Calculations on a free-standing (001) film of 6 cation layers cut from monoclinic (P21/c) ZrO2 (2×1 cell, bare, doped with 1 Mg for Zr and 1 O vacancy per 54 Å² cell, dopants in the second cation layer) with one-shot HSE06 on r²SCAN+rVV10 orbitals and geometries (remark: the same calculation in r2SCAN+rVV10 missed its lab check; the doped film is only metastable with the dopants in the middle) yield a segregation energy from the film's middle (negative if favorable) of -0.633 eV per Mg.
With ωB97X-D3(BJ), we obtain for the gas-phase reaction Ru(acac)2(CO) + C6H5OH → RuH(OC6H5)(acac)2(CO) (second reactant: a molecular model of a phenolic hydroxyl; surface modeled: an oxidised carbon mask, or a resist; acac: acetylacetonate) a Hirshfeld charge on the Ru in the first reactant of 0.49 e, a H-O distance (reacting bond in the second reactant) of 0.96 Å and a H-O Mayer bond order (reacting bond in the second reactant) of 0.96.